Simulation summary

According to DFT-r2SCAN, a missing indium atom adjacent to a nitrogen-on-oxygen substitution in cubic In2O3 (charge +2, C1 symmetry, atom: the defect's N, with 2 O as neighbours) (remark: the defect has a further local mode, which wasn't calculated) has a bond angle O-N-O of 115 degrees.